DFT results

Task: estimate the transition-state theory on r2SCAN+rVV10 result for the reaction Si-O + HBr → Si-Br + H-O of one molecule with one Si-O bond in La₂Si₂O₇ in the amorphous state (breaking one 1.66 Å bond, chosen for its low saddle-point energy, between an attacked Si with 4 O ligands and a leaving O linking 2 Si at an angle of 123°) (remark: not checked against measurements; a learned potential made the glass; other bonds change too; may be several orders of magnitude too high; the search is unsure in glasses with a metal; the highest of 2 saddles; rough, as the saddle's unstable mode wasn't resolved; no tunnelling or back reaction).
Answer: base-10 logarithm of the per-bond reaction rate in s⁻¹ under equilibrium with the gas phase (p = 1 bar, T = 25 °C) -18.2